compound, system, functional, remark, E(layer 3) − E(layer 6) [eV]
clean AlN (10-10) facet, "neutral Zn atom on Al's site, 1.23 nm² cell", HSE06-D3(BJ)//r²SCAN+rVV10, r2SCAN+rVV10 missed its lab check; a carrier lies partly on the slab's underside; its electronic state is in doubt, -0.35
clean GaN(10-10) (ε∥ = −3.0%), "neutral O atom on N's site, 1.24 nm² cell", rev-vdW-DF2//r²SCAN+rVV10, "r2SCAN+rVV10 missed its lab check; the dopant has lost some of that site's bonds; the reference has a trapped carrier, so it depends on that one's depth", -0.62